## RuYLa2Sr (P4/mmm, no. 123)
DFT-r2SCAN results
wavelength (dip in reflectance): 620 nm
reflectance (dip in reflectance): 46 %

## PtCa2Si2 (P4/mbm, no. 127)
DFT-r2SCAN results
wavelength (dip in reflectance): 650 nm
reflectance (dip in reflectance): 39 %

## Y4PS2 (C2/m)
DFT-r2SCAN results
wavelength (dip in reflectance): 420 nm
reflectance (dip in reflectance): 28 %

## Zr2Pd3Cu (P4mm)
DFT-r2SCAN results
wavelength (dip in reflectance): 700 nm
reflectance (dip in reflectance): 34 %

## Rh2Hf (Cmmm, no. 65)
DFT-r2SCAN results
wavelength (dip in reflectance): 440 nm
reflectance (dip in reflectance): 50 %

## Nb3AlB4 (Pmmm)
DFT-r2SCAN results
wavelength (dip in reflectance): 570 nm
reflectance (dip in reflectance): 50 %

## Y3Pd3Ga2 (Cmcm)
DFT-r2SCAN results
wavelength (dip in reflectance): 440 nm
reflectance (dip in reflectance): 37 %

## Cu2Pd5Ti (I4/mmm, no. 139)
DFT-r2SCAN results
wavelength (dip in reflectance): 490 nm
reflectance (dip in reflectance): 64 %

## Ga2AgMg4 (Cmmm, no. 65)
DFT-r2SCAN results
wavelength (dip in reflectance): 700 nm
reflectance (dip in reflectance): 67 %

## Sn3Au4CaSr2 (P-4m2, no. 115)
DFT-r2SCAN results
wavelength (dip in reflectance): 690 nm
reflectance (dip in reflectance): 50 %

## IrMoTaHf (F-43m, no. 216)
DFT-r2SCAN results
wavelength (dip in reflectance): 550 nm
reflectance (dip in reflectance): 52 %

## YNi4Sn6 (I-42m)
DFT-r2SCAN results
wavelength (dip in reflectance): 400 nm
reflectance (dip in reflectance): 50 %

## VTiCAs (P-3m1, no. 164)
DFT-r2SCAN results
wavelength (dip in reflectance): 430 nm
reflectance (dip in reflectance): 40 %

## Zr3NiIr2Zn3 (P-62m)
DFT-r2SCAN results
wavelength (dip in reflectance): 670 nm
reflectance (dip in reflectance): 51 %

## Nb3HfC4 (Pm-3m, no. 221)
DFT-r2SCAN results
wavelength (dip in reflectance): 490 nm
reflectance (dip in reflectance): 34 %

## RhLaSb (P63/mmc, no. 194)
r2SCAN+rVV10 results
wavelength (dip in reflectance): 560 nm
reflectance (dip in reflectance): 33 %

## Ti5CN4 (Immm)
DFT-r2SCAN results
wavelength (dip in reflectance): 520 nm
reflectance (dip in reflectance): 21 %

## Cs2NaC2O6 (R-3m, no. 166)
DFT-r2SCAN results
wavelength (dip in reflectance): 580 nm
reflectance (dip in reflectance): 2 %

## Co2BaGeP (I4mm, no. 107)
DFT-r2SCAN results
wavelength (dip in reflectance): 500 nm
reflectance (dip in reflectance): 31 %

## AgNa3Ge (Cmcm, no. 63)
DFT-r2SCAN results
wavelength (dip in reflectance): 550 nm
reflectance (dip in reflectance): 49 %

## Pd3Ca4Ge (Pmm2, no. 25)
DFT-r2SCAN results
wavelength (dip in reflectance): 600 nm
reflectance (dip in reflectance): 47 %

## RhCaAs (P213, no. 198)
DFT-r2SCAN results
wavelength (dip in reflectance): 490 nm
reflectance (dip in reflectance): 43 %

## Ni4La2GeP3 (P-4m2, no. 115)
DFT-r2SCAN results
wavelength (dip in reflectance): 720 nm
reflectance (dip in reflectance): 43 %

## EuBN2 (R-3c)
DFT-r2SCAN results
wavelength (dip in reflectance): 450 nm
reflectance (dip in reflectance): 9 %